Q: What does PBEsol give for SiS2 (Pna21) (+1.5% biaxial strain in the (001) plane, other dimensions held)?
A: The calculated electronic band gap is 2.94 eV.

Task: estimate the MACE-MPA-0 (machine-learned potential) result for rhombohedral La2LuAlS6 (R3).
Answer: formation enthalpy -1.82 eV/atom

Task: estimate the LDA result for trigonal InAl3Sb3As (P3m1).
Answer: wavenumber of the lowest-lying optical phonon at the Brillouin zone centre (negative if imaginary) 33.14 cm⁻¹

Task: estimate the PBEsol+DMFT result for L10 PtMn ((110) plane strained biaxially by +1.5%).
Answer: long-time d-shell moment in the paramagnet (maximum over sites) 3.956 μB and largest instantaneous d-shell moment m_inst 4.057 μB

Task: estimate the GFN1-xTB (tight binding) result for orthorhombic In3P2As (C222).
Answer: shear modulus (VRH average) 21.25 GPa, Young's modulus (Voigt–Reuss–Hill average) 57.25 GPa, ω_max(Γ) of the simulation cell 337.3 cm⁻¹, Poisson's ratio (Voigt–Reuss–Hill average) 0.347, empirically estimated Vickers hardness 3.209 GPa and polycrystalline P-wave velocity 4.291 km s⁻¹

Task: estimate the PBEsol result for tetragonal V2AuCu (P4/mmm).
Answer: density of states within about 0.2 eV of the Fermi energy 1.088 states/eV per atom, average vF 3.064 10⁵ m/s, shear modulus (VRH average) 82.76 GPa, Young's modulus (Voigt–Reuss–Hill average) 218.0 GPa, elastic tensor component C11 342.7 GPa and elastic tensor component C12 122.5 GPa

Task: estimate the PBEsol result for orthorhombic VWIrNi (Pmmm).
Answer: wavenumber of the lowest-lying optical phonon at the Brillouin zone centre (negative if imaginary) 138.8 cm⁻¹, λ 0.361 and conduction-electron mean free path at 300 K 8.139 nm

Q: What does PBEsol give for tetragonal Pt2CuAu (I4/mmm) (keeping the Pt2CuZn lattice)?
A: The density of states within about 0.2 eV of the Fermi energy is 1.020 states/eV per atom, the average vF is 3.450 10⁵ m/s, the free-carrier plasma energy averaged over all directions is 6.304 eV, the basal-plane Drude plasma energy ħω_p is 6.114 eV, the bare c-axis plasma frequency ωp,c is 6.668 eV and the ⟨ρλ⟩ (orientational average) is 7.162 10⁻¹⁶ Ω m².

Q: What does PBEsol give for rhombohedral Hg4SSe2Te (R3m) (remark: without LO-TO splitting)?
A: The highest phonon wavenumber at q = 0 (without LO–TO splitting) is 248 cm⁻¹.

Q: What does SevenNet-l3i5 (machine-learned potential) give for tetragonal Au3Hg2In3Te8 (P-4) (keeping the Ag3Hg2In3Te8 lattice)?
A: The wavenumber of the lowest-lying optical phonon at the Brillouin zone centre (negative if imaginary) is 15.66 cm⁻¹.

Task: estimate the HISS result for orthorhombic W3MoRu2 (Cmmm).
Answer: atomic volume 14.9 Å^3/atom

Task: estimate the r²SCAN+D3(BJ) result for monoclinic Se (C2/m) (external pressure of 4 GPa).
Answer: density of states within about 0.2 eV of the Fermi energy 0.304 states/eV per atom